When Pnma ScAlO3(100) on Ia-3 In2O3(110) is calculated with r2SCAN+rVV10, the work of interfacial separation is 1.89 J m-2, the shortest interfacial contact distance is 2.06 angstrom and the interfacial dipole shift is 0.569 eV.
When P4/nmm BiOCl(001) on P63/mmc MoSe2(0001) is calculated with r2SCAN+rVV10, the work of interfacial separation is 0.267 J m-2, the shortest interfacial contact distance is 3.51 angstrom and the interfacial dipole shift is -0.0393 eV.
We ran r2SCAN+rVV10 on AlGa3N4(010) [wurtzite (11-20)] covered by WO3(001) and found that its work of interfacial separation is 0.793 J m-2, its shortest interfacial contact distance is 1.85 angstrom and its interfacial dipole shift is 0.232 eV.
We ran r2SCAN+rVV10 on Ca3WO6(001) covered by Nb2C(011) (remark: this method failed a lab check: work of separation) and found that its work of interfacial separation is 2.16 J m-2.